DFT results

Calculations on ZrTa2N2 (P63/mmc) with DFT-PBEsol yield a G-modulus of 137.1 GPa and a Young's modulus E of 354 GPa.
Calculations on cubic CdAuPtY (F-43m) with r2SCAN+rVV10 yield a G-modulus of 26 GPa and a Young's modulus E of 72 GPa.
With DFT (r2SCAN), we obtain for tetragonal Ga2MgSiP4 (I-42m) a G-modulus of 47 GPa and a Young's modulus E of 119 GPa.
With DFT (r2SCAN), we obtain for tetragonal CaF2 (P4_2/mnm) a G-modulus of 23 GPa and a Young's modulus E of 62 GPa. In experiments on CaF2 (Fm-3m), the Young's modulus is 96 GPa. In experiments on CaF2 (fluorite, Fm-3m), the shear modulus is 42.5 GPa.
Calculations on orthorhombic Au3Cs2 (Immm) with DFT (r2SCAN) yield a G-modulus of 15 GPa and a Young's modulus E of 40 GPa.
With DFT (r2SCAN), we obtain for triclinic SrO2 (P1) a G-modulus of 33 GPa and a Young's modulus E of 85 GPa.
With DFT (r2SCAN), we obtain for hexagonal SnCuCa (P6_3/mmc) a G-modulus of 28 GPa and a Young's modulus E of 71 GPa.
Calculations on Os5Ir2B7 (P-6m2) with DFT (r2SCAN) yield a G-modulus of 180.9 GPa and a Young's modulus E of 465 GPa.
With DFT (r2SCAN), we obtain for orthorhombic SnInLiP2S (Pca2_1) a G-modulus of 24 GPa and a Young's modulus E of 60 GPa.
With r2SCAN+rVV10, we obtain for monoclinic Zr2Y2O2N2I3F (C2/m) a G-modulus of 26 GPa and a Young's modulus E of 65 GPa.
With DFT (r2SCAN), we obtain for tetragonal Th5Fe4OsC5H5 (P4_2/m) a G-modulus of 67 GPa and a Young's modulus E of 176 GPa.
Calculations on orthorhombic CuSi2N3 (Cmc2_1) with DFT (r2SCAN) yield a G-modulus of 103 GPa and a Young's modulus E of 248 GPa.
Calculations on Ba2Ta4Se3S5 (Pmc21) with r2SCAN+rVV10 yield a G-modulus of 40 GPa and a Young's modulus E of 103 GPa.
With DFT (r2SCAN), we obtain for YMgIr2Zn2 (Imm2) a G-modulus of 59 GPa and a Young's modulus E of 155 GPa.
Calculations on tetragonal AlInMn2Ti4 (P-4m2) with DFT (r2SCAN) yield a G-modulus of 64 GPa and a Young's modulus E of 159 GPa.
Calculations on Pa2Sn4O9 (I4/m) with DFT (r2SCAN) yield a G-modulus of 21 GPa and a Young's modulus E of 55 GPa.